DFT (PBE) gives EuAu2 [P6/mmm] a net magnetization of 2.33 μB/atom.

r2SCAN+rVV10 gives Li7Na3S5 [I4mm, tetragonal] a net magnetization of 0.00 μB/atom.

r2SCAN+U gives MnO(SO4) [Pnma] a net magnetization of 0.00 μB/atom.

r2SCAN+D4 gives β-tetraphosphorus pentasulfide a net magnetization of 0.00 μB/atom.

r2SCAN+rVV10 predicts that Cr3NaS3 [P63/m, hexagonal] has a net magnetization of 0.00 μB/atom.

r2SCAN+U gives Cr2MnO5 [Cc, monoclinic] a net magnetization of 0.00 μB/atom.

PBE+U predicts that V2MnO5 [C2/c, monoclinic] has a net magnetization of 0.88 μB/atom.

r2SCAN meta-GGA gives HgSr2F6 [I4/mmm, tetragonal] a net magnetization of 0.00 μB/atom.

DFT (PBE) predicts that Co2YB6 [Pmma, orthorhombic] has a net magnetization of 0.00 μB/atom.

r2SCAN+rVV10 gives ZnCdHg2Se4 [I-42m, tetragonal] a net magnetization of 0.00 μB/atom.

r2SCAN meta-GGA gives Rh2K3Rb6O9 [C2/m, monoclinic] a net magnetization of 0.00 μB/atom.

r2SCAN meta-GGA predicts that V2Nb2SrO11 [R-3m, rhombohedral] has a net magnetization of 0.00 μB/atom.

DFT (PBE) predicts that YNaCl4 [P2/c, monoclinic] has a net magnetization of 0.00 μB/atom.

r2SCAN meta-GGA predicts that CoFe3ZrP2 [Amm2, orthorhombic] has a net magnetization of 1.18 μB/atom.

r2SCAN meta-GGA predicts that U4FeSi3 [Cm] has a net magnetization of 0.07 μB/atom.

r2SCAN+rVV10 predicts that Cd5S4Cl2 [Cm, monoclinic] has a net magnetization of 0.00 μB/atom.

r2SCAN+rVV10 gives BeLi2GeO4 [Pc, monoclinic] a net magnetization of 0.00 μB/atom.

DFT (PBE) predicts that Eu2AuAs [Fm-3m] has a net magnetization of 3.50 μB/atom.

DFT (PBEsol) gives MoTc4N3 [P-6m2] a net magnetization of 0.00 μB/atom.

r2SCAN meta-GGA gives ThCl2F2 [I41/amd, tetragonal] a net magnetization of 0.00 μB/atom.

DFT (PBE) predicts that Ti2ScB2N2 [R-3m, rhombohedral] has a net magnetization of 0.00 μB/atom.

r2SCAN meta-GGA gives Fe2Pa3 [R-3, rhombohedral] a net magnetization of 0.00 μB/atom.

r2SCAN+rVV10 gives AuK5Sb2 [R-3m, rhombohedral] a net magnetization of 0.00 μB/atom.

r2SCAN meta-GGA predicts that In2SrAs2 [P63/mmc, hexagonal] has a net magnetization of 0.00 μB/atom.

HSE06 hybrid DFT predicts that ThCaF6 [Fm-3m, cubic] has a net magnetization of 0.00 μB/atom.

r2SCAN+rVV10 gives AuTl2PTe4 [I-42m, tetragonal] a net magnetization of 0.00 μB/atom.

HSE06 hybrid DFT predicts that Cs3YF6 [I4/mmm] has a net magnetization of 0.00 μB/atom.

r2SCAN+rVV10 predicts that SrSO4·2H2O [C2/c] has a net magnetization of 0.00 μB/atom.

DFT (PBE) predicts that CuPbF8 [P-1, triclinic] has a net magnetization of 0.00 μB/atom.

r2SCAN meta-GGA predicts that ZnSrGe [P-6m2, hexagonal] has a net magnetization of 0.00 μB/atom.

r2SCAN meta-GGA predicts that Pd2NpGe2 [P21/m, monoclinic] has a net magnetization of 0.00 μB/atom.

DFT (PBE) gives rhombohedral FeF3 [R-3c] a net magnetization of 0.00 μB/atom.